{"compound": "hexagonal Co(0001) on a hexagonal Sr3GaN3(0001) substrate", "method": "r2SCAN+rVV10", "closest atomic contact across the interface [angstrom]": 1.91, "interface dipole (ID) [eV]": 2.78}
{"compound": "cubic Al(100) on a tetragonal Rb2HgO2(110) substrate, lattice match 3", "method": "r2SCAN+rVV10", "closest atomic contact across the interface [angstrom]": 1.69, "interface dipole (ID) [eV]": 2.01}